Computed values

Compound & Space group & Case & Method & Result \\
\hline
MgPd₂Zr & Cmcm, no. 63 & - & r2SCAN & density of states within about 0.4 eV of the Fermi energy 0.601 states/eV per atom \\
Al₂C₂CrTi₃ & P3m1, no. 156 & Zr substitutional on Ti (site 3 of 3), 1 out of 12 & r2SCAN+SOC & density of states within about 0.4 eV of the Fermi energy 0.468 states/eV per atom \\
BiCo₂GaNb₂ & I4̄2d, no. 122 & neutral Ga vacancy, 24-atom supercell, referenced to the pure elements & PBEsol & ΔEf 5.15 eV \\
TaNb3Mo & P-1 & (010) surface, 10.3 Å film & r2SCAN & specific surface energy 2.56 J/m^2 \\
ordered Zn₀.₅Cd₀.₅SnO₃ & R3, no. 146 & - & MACE-MPA-0 (machine-learned potential) & bulk modulus K 161 GPa \\
Ca₂SiZn & Fm3̄m, no. 225 & - & MS-PBEl & computed bandgap energy 0.00 eV \\
BaIrO₆Sc & P312, no. 149 & - & PBEsol & density of states within about 0.2 eV of the Fermi energy 0.603 states/eV per atom; spin polarization P close to the Fermi level 75.36 %; polycrystalline shear modulus in the Voigt-Reuss-Hill approximation 30.66 GPa; E_VRH 82.05 GPa; elastic stiffness c11 156.8 GPa; elastic stiffness c12 86.93 GPa \\
Pu (plutonium) & Fddd, no. 70 & (100) slab, 9.6 Å thick film & r2SCAN & specific surface energy 2.09 J/m^2 \\
CoGaGeRu & F4̄3m, no. 216 & Hg substitutional on Ga, 1 out of 8 & r2SCAN & density of states within about 0.4 eV of the Fermi energy 0.452 states/eV per atom \\
KMnCl3 & I4/mcm & O substituting for Cl (2-fold site), 1 in 24 & PBEsol0 & computed width of the largest electronic gap close to EF 3.271 eV; computed energy separation between the highest filled and lowest empty states 3.271 eV; net μ_spin per cell 1 μB; maximum local spin moment 4.531 μB \\
Nb₂PtTa₃ & Cmmm, no. 65 & - & MACE-MPA-0 (machine-learned potential) & bulk modulus K 226 GPa \\
Au₂CaMg₄ & P4₂/mnm, no. 136 & - & PET-MAD-S 1.6 (machine-learned potential) & minimum optical phonon frequency ω_min at the Γ point (imaginary modes negative) 39.50 cm-1 \\